Simulation summary

Compound & Symmetry & Case & Theory & Remark & Result \\
\hline
Zr2Hf2C3N & R-3m & - & GGA-PBEsol & - & calculated E$_g$ 0.00 eV \\
Cu5AgP & P4/mmm & +6.75% shear strain between [110] and [001] & LDA & - & density of states within about 0.2 eV of the Fermi energy 0.326 states/eV per atom; energy relative to the unstrained structure 8.893 meV atom⁻¹; tangential stress 3.262 GPa \\
vanadium selenide V$_5$Se$_4$ & I4/m, No. 87 & +4.5% uniaxial deformation along [100] & GGA-PBEsol & - & density of states within about 0.2 eV of the Fermi energy 0.698 states/eV per atom; energy relative to the unstrained structure 11.63 meV atom⁻¹; uniaxial stress (+ tensile, − compressive) 5.721 GPa \\
cesium gold germanide Cs$_3$AuGe$_4$ & Pmmn, No. 59 & - & MACE-MPA-0 (machine-learned potential) & - & formation enthalpy -0.29 eV atom⁻¹ \\
InZrN2 & P4/mmm & - & PET-OMat-S (machine-learned potential) & - & G$_{VRH}$ 65.06 GPa; E$_{VRH}$ 174.2 GPa; elastic stiffness constant C$_{11}$ 298.7 GPa; elastic stiffness constant C$_{12}$ 134.9 GPa; elastic stiffness constant C$_{13}$ 121.9 GPa; elastic stiffness constant C$_{33}$ 267.0 GPa \\
magnesium zinc selenide MgZn$_3$Se$_4$ & P3m1, No. 156 & - & PET-OMat-S (machine-learned potential) & without LO-TO splitting & highest-frequency Γ mode without LO–TO splitting 307 cm^-1 \\
lanthanum iridium palladium antimonide LaIrPdSb$_2$ & P4/nmm, No. 129 & -3% uniaxial deformation along [001] & GGA-PBEsol & - & average volume per atom 21.7 Å^3/atom \\
CoNiAgCu intermetallic & Pmm2, No. 25 & -1% uniaxial deformation along [001] & r²SCAN & - & density of states within about 0.2 eV of the Fermi energy 0.654 states/eV per atom; average electron speed at the Fermi level 3.914 10⁵ m/s; near-E$_F$ spin polarization -58.38 %; max. atomic spin moment m$_s$ 2.087 μB; orbital magnetic moment of the most magnetic element 0.095 μB; energy relative to the unstrained structure 0.598 meV atom⁻¹ \\
Ta$_3$W$_{13}$ intermetallic & Amm2, No. 38 & external pressure of 5 GPa & EAM (force field) & - & average volume per atom 15.9 Å^3/atom \\
scandium iron nickel germanide ScFeNiGe$_2$ & I$\bar{4}$m2, No. 119 & - & SevenNet-0 (machine-learned potential) & without LO-TO splitting & highest-frequency Γ mode without LO–TO splitting 276 cm^-1 \\
Ti$_5$MoRu$_4$ intermetallic & P4/mmm, No. 123 & - & r²SCAN & - & unit cell dimension a 3.073 angstrom; c 15.54 angstrom; ρ 8.368 g/cm3; mean NN distance 2.660 angstrom \\
L12 VRh$_3$ & - & biaxially strained by +0.8% in the (001) plane & r2SCAN+rVV10 & doubtful: the average over energy may be far from the value at the Fermi level itself, and can even change the other way & density of states within about 0.2 eV of the Fermi energy 0.558 states/eV per atom \\
LuCoGa$_5$ intermetallic & P4/mmm, No. 123 & +1.6% uniaxial deformation along [110] & GGA-PBEsol & - & density of states within about 0.2 eV of the Fermi energy 0.279 states/eV per atom; energy relative to the unstrained structure 1.513 meV atom⁻¹; uniaxial stress (+ tensile, − compressive) 2.001 GPa \\
zirconium tantalum silicide ZrTa$_3$Si$_2$ & Fmm2, No. 42 & - & r²SCAN & - & unit cell dimension a 5.112 angstrom; b-axis length 8.936 angstrom; c 8.795 angstrom; ρ 11.41 g/cm3; mean NN distance 2.633 angstrom \\
La$_2$Sc$_4$As$_2$S & Cm, No. 8 & - & BEEF-vdW & doubtful: it includes the strain energy of another functional's geometry & formation enthalpy -0.99 eV atom⁻¹ \\
Lu$_2$NBi & P4/nmm, No. 129 & - & SevenNet-l3i5 (machine-learned potential) & - & elastic stiffness constant C$_{11}$ 66.70 GPa; elastic stiffness constant C$_{12}$ 169.1 GPa; elastic stiffness constant C$_{13}$ 33.16 GPa; elastic stiffness constant C$_{33}$ 147.7 GPa; elastic stiffness constant C$_{44}$ 16.02 GPa \\
RbCrTeO$_6$ & P312, No. 149 & - & GGA-PBEsol & - & G$_{VRH}$ 23.35 GPa; E$_{VRH}$ 61.36 GPa; elastic stiffness constant C$_{11}$ 163.9 GPa; elastic stiffness constant C$_{12}$ 92.23 GPa; elastic stiffness constant C$_{13}$ 18.82 GPa; elastic stiffness constant C$_{33}$ 44.53 GPa \\
rock-salt HfC & Fm-3m & - & BLYP & - & average volume per atom 13.0 Å^3/atom \\
Cd$_4$S$_2$SeTe & P3m1, No. 156 & -1% uniaxial deformation along [0001] & AM05 & doubtful: the gap is so narrow that the bands may be crossed or inverted & calculated minimum direct band gap 0.073 eV \\
Hg$_5$ZnSe$_5$Te & P3, No. 143 & biaxially strained by +3% in the (0001) plane & GGA-PBEsol & - & average volume per atom 29.6 Å^3/atom \\
Fe$_2$Pt$_2$PdNi intermetallic & P4mm, No. 99 & - & SCAN+rVV10 & - & total magnetic moment per atom 1.37 μB per atom \\
gadolinium copper oxide GdCu$_2$O$_4$ & I4$_1$/a, No. 88 & - & GGA-PBEsol & - & lowest zone-center optical phonon frequency (negative if imaginary) 138.1 cm^-1 \\
Cs$_4$Ca$_4$AsPSb$_2$ & Aem2, No. 39 & external pressure of 4.5 GPa & HSE06 & - & calculated minimum direct band gap 2.408 eV \\
Ga$_2$TaPO$_8$ & Cmmm, No. 65 & external pressure of 6 GPa & r²SCAN & - & average volume per atom 9.5 Å^3/atom \\
Pd$_4$CuIn$_5$ intermetallic & P3m1, No. 156 & - & PET-OMat-S (machine-learned potential) & - & elastic stiffness constant C$_{11}$ 87.66 GPa; elastic stiffness constant C$_{12}$ 53.80 GPa; elastic stiffness constant C$_{13}$ 78.84 GPa; elastic stiffness constant C$_{33}$ 118.2 GPa; elastic stiffness constant C$_{44}$ -160.6 GPa \\
Mn$_6$Fe$_3$Co$_2$Ni intermetallic & Cm, No. 8 & biaxially strained by +1.5% in the (001) plane & HSE06 & - & average volume per atom 10.1 Å^3/atom \\
potassium pentaselenide (K$_2$Se$_5$) & C2/m, No. 12 & external pressure of 4 GPa & MACE-MPA-0 (machine-learned potential) & - & average volume per atom 26.2 Å^3/atom \\
CClSb & I4mm, No. 107 & external pressure of 1.5 GPa & PBEsol+D3(BJ) & - & average volume per atom 27.0 Å^3/atom \\
Fe$_4$CoNi$_{15}$ intermetallic & P4/mmm, No. 123 & -3% uniaxial deformation along [110] & GGA-PBEsol & - & average transverse strain 0.827 % \\
Ir4Pt6Ni2CuAu3 & P1 & on the lattice of Co4Pt6Ni2CuAu3 & LDA & - & density of states within about 0.4 eV of the Fermi energy 1.115 states/eV per atom \\
LiAgPb2S3 & Cm & - & GGA-PBEsol & - & average volume per atom 22.8 Å^3/atom \\
Re$_4$Se$_5$Te$_3$ & P3m1, No. 156 & - & rev-vdW-DF2 & doubtful: it relaxed to a cell whose proportions differ from the given one's by over 8% & average volume per atom 21.7 Å^3/atom \\